Simulation summary

1. alpha-cristobalite SiO2(101) with 4.9 surface hydroxyls per nm² present as single silanols, aniline adsorbed, 1.63 nm² of surface per supercell: transition-state theory on HSE06-D3(BJ)//r²SCAN+rVV10 (remark: not checked against measurements) k_B T² d ln k_des/dT for molecular desorption at 250 °C 0.80 eV, log10 of the molecular desorption rate constant in s⁻¹ at 150 °C 7.8, log10 of the molecular desorption rate constant in s⁻¹ at 250 °C 9.7, log10 of the molecular desorption rate constant in s⁻¹ at 350 °C 10.9, log10 of the molecular desorption rate constant in s⁻¹ at 450 °C 11.8
2. clean W(110), HfCl4 adsorbed on a full inhibitor layer of diethyl sulfide (bound by Et2S → C2H5S* + C2H5*; 2.7 per nm²), less one molecule per cell,, 1.48 nm² of surface per supercell: transition-state theory on optB88-vdW//r²SCAN+rVV10 (remark: not checked against measurements; with estimated vibrations) k_B T² d ln k_des/dT for molecular desorption at 250 °C 2.22 eV, log10 of the molecular desorption rate constant in s⁻¹ at 150 °C -8.1, log10 of the molecular desorption rate constant in s⁻¹ at 250 °C -3.0, log10 of the molecular desorption rate constant in s⁻¹ at 350 °C 0.4
3. amorphous Si3N4 with 4.3 NH2 and 4.3 NH per nm², hexamethyldisilazane adsorbed, 1.16 nm² cell: transition-state theory on r²SCAN+rVV10 (remark: not checked against measurements; one patch of a glass that a learned potential made; the slab has a lower form) k_B T² d ln k_des/dT for molecular desorption at 250 °C 0.71 eV, log10(A_des / s⁻¹) for molecular desorption at 250 °C 18.2, log10 of the molecular desorption rate constant in s⁻¹ at 150 °C 9.8, log10 of the molecular desorption rate constant in s⁻¹ at 250 °C 11.4, log10 of the molecular desorption rate constant in s⁻¹ at 350 °C 12.5
4. clean Ru(0001), tetrakis(dimethylamido)hafnium adsorbed on a full inhibitor layer of CF3COOH (bound by CF3COOH → C2O2F3* + ½ H2; 6.3 per nm²), 1.57 nm² of surface per supercell: transition-state theory on optB88-vdW//r²SCAN+rVV10 (remark: not checked against measurements; the adsorbed precursor is ionized, so this holds only at about one per cell; with estimated vibrations) k_B T² d ln k_des/dT for molecular desorption at 250 °C 1.07 eV, log10 of the molecular desorption rate constant in s⁻¹ at 150 °C 6.3, log10 of the molecular desorption rate constant in s⁻¹ at 250 °C 8.8, log10 of the molecular desorption rate constant in s⁻¹ at 350 °C 10.4
5. non-crystalline Al2O3 with 7.2 surface OH groups per square nanometer, (dimethylamino)trimethylsilane adsorbed, 1.11 nm² of surface per supercell: transition-state theory on HSE06-D3(BJ)//r²SCAN+rVV10 (remark: not checked against measurements; one patch of a glass that a learned potential made; the slab has a lower form) k_B T² d ln k_des/dT for molecular desorption at 250 °C 1.00 eV, log10 of the molecular desorption rate constant in s⁻¹ at 150 °C 8.2, log10 of the molecular desorption rate constant in s⁻¹ at 250 °C 10.5, log10 of the molecular desorption rate constant in s⁻¹ at 350 °C 12.0, log10 of the molecular desorption rate constant in s⁻¹ at 450 °C 13.1
6. clean Mo(110), bis(ethylbenzene)molybdenum adsorbed, 1.12 nm² of surface per supercell: transition-state theory on optB88-vdW//r²SCAN+rVV10 (remark: not checked against measurements; a structure isn't fully relaxed; crowded by its periodic images; the adsorbed molecule has a nearly broken bond) k_B T² d ln k_des/dT for molecular desorption at 250 °C 3.45 eV, log10 of the molecular desorption rate constant in s⁻¹ at 150 °C -21.2, log10 of the molecular desorption rate constant in s⁻¹ at 250 °C -13.3, log10 of the molecular desorption rate constant in s⁻¹ at 350 °C -8.0, log10 of the molecular desorption rate constant in s⁻¹ at 450 °C -4.2
7. non-crystalline HfO2 with 6.7 surface OH groups per square nanometer, (3-aminopropyl)triethoxysilane adsorbed, 1.19 nm² of surface per supercell: transition-state theory on r²SCAN+rVV10 (remark: not checked against measurements; one patch of a glass that a learned potential made) k_B T² d ln k_des/dT for molecular desorption at 250 °C 1.95 eV, log10(A_des / s⁻¹) for molecular desorption at 250 °C 21.1, log10 of the molecular desorption rate constant in s⁻¹ at 150 °C -2.1, log10 of the molecular desorption rate constant in s⁻¹ at 250 °C 2.3, log10 of the molecular desorption rate constant in s⁻¹ at 350 °C 5.3, log10 of the molecular desorption rate constant in s⁻¹ at 450 °C 7.5